{"compound": "hydroxylated monoclinic ZrO2(-111), with 4.5 bridging OH per nm²", "system": "surface O atom (bonded to 3 Zr, and to W of the adsorbate; 0.8 Å below the adsorbate-free surface's top heavy atom) beside intact adsorbed WF6, coverage 0.75 per nm²", "method": "r²SCAN+rVV10", "remark": "a bond of the surface opens", "d_min(O–Zr) [angstrom]": 2.31, "d_max(O–Zr) [angstrom]": 2.40, "r(O_surf–W_ads) [angstrom]": 1.96}